First-principles data

bare Ir(111), B atom (bonded to 3 Cl, and to Ir of the surface) of intact adsorbed BCl3, coverage 0.98 per nm² | PBEsol ΔSCF on r2SCAN+rVV10 geometries (remark: its lab check passed, but had no case like this; at best metastable, as a reacted form is lower) | core-level B 1s binding energy (from the Fermi level, calibrated to one measured line): 191.05 eV
dried amorphous SiO2, with strained, exposed Si and 1.4 free OH per nm², B atom (in BCl2; bonded to 2 Cl, and to O of the surface) of reacted BCl3 (split into BCl2 (on O) and Cl (on Si)), coverage 0.69 per nm² | PBEsol ΔSCF on r2SCAN+rVV10 geometries (remark: its lab check passed, but had no case like this; one small patch, and a learned potential made the glass; the surface is metastable, as it has a lower form; other products may be lower) | core-level B 1s binding energy (from the vacuum level of the adsorbate-free surface, calibrated to one measured line): 199.19 eV